Calculated properties

| Crystal | Symmetry | Case | Method | Remark | Surface energy σ [J/m2] | expt. |
|---|---|---|---|---|---|---|
| rhombohedral Ru<sub>2</sub>N(11-20) | R-3m | 4.1 Å film | PBEsol | - | 2.08 | - |
| VAu4 | I4/m | (110) surface, 9.2 Å film | PBEsol | doubtful: it includes the strain energy of another functional's geometry | 1.70 | - |
| orthorhombic PdTiSi<sub>2</sub>(010) | Pmc2<sub>1</sub> | 4.8 Å film | AM05 | doubtful: it includes the strain energy of another functional's geometry | 1.51 | - |
| monoclinic ZrO2 | P21/c | (100) surface, 15.2 Å film | revPBE | doubtful: it includes the strain energy of another functional's geometry | 1.34 | ZrO2 (monoclinic, P21/c): mean surface energy 3.4 J/m² (surface enthalpy, anhydrous surface, averaged over facets, calorimetry on nanoparticles) |
| CoCu | C2/m | (100) surface, 4.1 Å film | PET-OMat-S (machine-learned potential) | - | 1.76 | - |
| hexagonal WHfN<sub>2</sub>(11-20) | P-6m2 | 4.4 Å film | PBEsol | doubtful: it includes the strain energy of another functional's geometry | 2.11 | - |
| NdB6 | Pm-3m | (110) surface, 8.7 Å film | PBEsol | - | 3.07 | - |
| AlSb | F-43m | (110) surface, 10.8 Å film | LDA | - | 0.71 | - |